DFT results

gas-phase ligand exchange GaF3 + Si(CH3)3(N(CH3)2) → Ga(N(CH3)2)F2 + SiF(CH3)3 by ωB97M-V//ωB97X-D3(BJ) (remark: not checked against measurements) -> ΔrH(298 K) -75.1 kJ/mol, Gibbs free energy change for the reaction at 100 °C and 1 bar -76.2 kJ/mol, Gibbs free energy change for the reaction at 200 °C and 1 bar -76.5 kJ/mol, Gibbs free energy change for the reaction at 300 °C and 1 bar -76.8 kJ/mol, Gibbs free energy change for the reaction at 400 °C and 1 bar -77.1 kJ/mol
gas-phase oxidative-addition pathway from Rh(CH2CHCH2)(CO)2 + CH3OH to RhH(CH2CHCH2)(CH3O)(CO)2 by ωB97M-V//ωB97X-D3(BJ) (remark: this method missed its lab check on transition metals' reaction enthalpies; the path may end in a higher isomer of the product) -> ΔrH(298 K) 84.0 kJ/mol, Gibbs free energy change for the reaction at 100 °C and 1 bar 148.6 kJ/mol, Gibbs free energy change for the reaction at 200 °C and 1 bar 166.1 kJ/mol, Gibbs free energy change for the reaction at 300 °C and 1 bar 183.5 kJ/mol, Gibbs free energy change for the reaction at 400 °C and 1 bar 200.8 kJ/mol